Computed values

2D Ga2S3 monolayer of the α-In2Se3 structure type, at +2% biaxial strain, in a form with sixfold metals and the middle anion centred (AbCaB), on the polar form's lattice
functional: r2SCAN+rVV10
remark: not checked against measurements
energy relative to the polar phase: 533.00 meV per 5-atom cell